Calculated properties

BaSrPd2In4 [Amm2, no. 38]
functional: r2SCAN meta-GGA
resistivity–mean free path product along the worst axis: 22.8 ×10⁻¹⁶ Ω m²

Ca4Au [Fdd2, no. 43]
functional: r2SCAN meta-GGA
average Ca Bader charge: 0.76 e
average Au Bader charge: -3.06 e